First-principles data

[HSE06 hybrid DFT] delafossite copper(I) aluminate (space group R-3m), (01-18) surface plane, terminated by O over CuAl, from the bulk band edges: ionization potential = 5.6 eV
[HSE06 hybrid DFT] LaYSe3 (space group Pnma), (101) surface, ending in La (out of LaSe2) over 2 Se (out of LaSe2) and Se, from the bulk band edges: ionization potential = 4.8 eV
[r2SCAN+rVV10] tungsten sulfide selenide (space group P-3m1), (0001) surface plane, terminated by Se over W, from the bulk band edges: ionization potential = 4.7 eV
[r2SCAN meta-GGA] TlFe2S2 (space group Cmcm), (011) surface plane, terminated by S over S and Tl2Fe4, from the bulk band edges: ionization potential = 4.1 eV
[r2SCAN meta-GGA] Ag2HgSiS4 (space group Pmn21), (110) surface plane, terminated by Hg over S, from the bulk band edges: ionization potential = 5.5 eV
[HSE06 hybrid DFT] HgGeSe (space group Pmn21), (010) surface plane, terminated by Hg over Ge, from the bulk band edges: ionization potential = 4.6 eV
[r2SCAN+rVV10] Ag3NbSe2S2 (space group Cmm2), (111) surface plane, terminated by Ag (out of Ag2Se) over S, from the bulk band edges: ionization potential = 4.8 eV
[HSE06 hybrid DFT] magnesium telluride (space group P42/mnm), (001) surface plane, terminated by MgTe over MgTe, from the bulk band edges: ionization potential = 6.1 eV
[r2SCAN meta-GGA] MgZn7O8 (space group P3m1), (11-20) surface plane, terminated by MgZn3O4 over Zn4O4, from the bulk band edges: ionization potential = 5.9 eV
[r2SCAN meta-GGA] Ga3AlO6 (space group P-1), (011) surface plane, terminated by Ga over O, from the bulk band edges: ionization potential = 8.2 eV
[r2SCAN+rVV10] Ba2GeP2 (space group P21/c), (010) surface plane, terminated by Ge over 2 P, from the bulk band edges: ionization potential = 3.8 eV
[r2SCAN+rVV10] alpha-caesium chloride (space group Pm-3m), (110) surface plane, terminated by CsCl over CsCl, from the bulk band edges: ionization potential = 6.1 eV [measured: CsCl (Pm-3m): ionisation energy 7.71 eV (photoelectric threshold)]
[HSE06 hybrid DFT] HfVF6 (space group C2/m), (11-1) surface, ending in half a plane of F over F, HfVF2, F, 2 F and F, from the bulk band edges: ionization potential = 6.0 eV
[HSE06 hybrid DFT] SrCu2S2 (space group Pnma), (100) surface plane, terminated by half a layer of Sr over S, from the bulk band edges: ionization potential = 3.9 eV
[HSE06 hybrid DFT] Ca3Si2P4 (space group P21/c), (10-1) surface plane, terminated by Si over SiP, from the bulk band edges: ionization potential = 4.5 eV
[HSE06 hybrid DFT] TiNbSbO6 (space group P-1), (010) surface plane, terminated by O over O and O, from the bulk band edges: ionization potential = 7.8 eV
[HSE06 hybrid DFT] Ba2HfS4 (space group I4/mmm), (001) surface, ending in S over Ba, from the bulk band edges: ionization potential = 4.9 eV
[HSE06 hybrid DFT] y-YDS, (001) surface plane, terminated by 2 O over Si, from the bulk band edges: ionization potential = 9.2 eV
[r2SCAN meta-GGA] Sr7GeN6 (space group Pbcn), (101) surface plane, terminated by Sr over Sr and SrN, from the bulk band edges: ionization potential = 2.3 eV
[HSE06 hybrid DFT] digallium pentatelluride (space group I4/m), (101) surface plane, terminated by Te over Ga, from the bulk band edges: ionization potential = 5.5 eV
[HSE06 hybrid DFT] distrontium divanadate (space group C2/m), (010) surface plane, terminated by Sr over 2 O, from the bulk band edges: ionization potential = 6.2 eV
[HSE06 hybrid DFT] Ca3Al2N4 (space group C2/c), (100) surface, ending in half a plane of Ca over CaN, from the bulk band edges: ionization potential = 2.5 eV
[HSE06 hybrid DFT] AgRuO3 (space group R-3), (01-12) surface, ending in O over O, from the bulk band edges: ionization potential = 7.1 eV
[r2SCAN meta-GGA] Sr2P4O12·6H2O (space group P-1), (010) surface, ending in 2 H over H and O, from the bulk band edges: ionization potential = 7.1 eV
[HSE06 hybrid DFT] Cs3(B12H12)Cl (space group R-3m), (10-11) surface plane, terminated by half a layer of Cs2Cl over H, from the bulk band edges: ionization potential = 6.4 eV
[r2SCAN meta-GGA] Lu2Cu(SO4)2(TeO3)2 (space group P-1), (01-1) surface plane, terminated by O over O, half a layer of S, O, O and Lu, from the bulk band edges: ionization potential = 8.8 eV
[HSE06 hybrid DFT] stannite-type Cu2HgSiTe4, (101) surface plane, terminated by half a layer of Hg over Te, from the bulk band edges: ionization potential = 4.9 eV
[HSE06 hybrid DFT] B20 RuGe (space group P213), (110) surface plane, terminated by Ge over RuGe, from the bulk band edges: ionization potential = 5.0 eV
[r2SCAN meta-GGA] Na3OCl (space group Pm-3m), (100) surface, ending in NaCl over Na2O, from the bulk band edges: ionization potential = 3.8 eV
[r2SCAN+rVV10] Al2BiAs (space group I-42d), (001) surface, ending in half a plane of Al over BiAs, from the bulk band edges: ionization potential = 5.2 eV
[HSE06 hybrid DFT] Na3As-type trilithium phosphide, (0001) surface plane, terminated by Li over LiP, from the bulk band edges: ionization potential = 3.3 eV
[r2SCAN+U] MgMnSi2O6 (space group C2/c), (110) surface plane, terminated by O over Mn, from the bulk band edges: ionization potential = 6.4 eV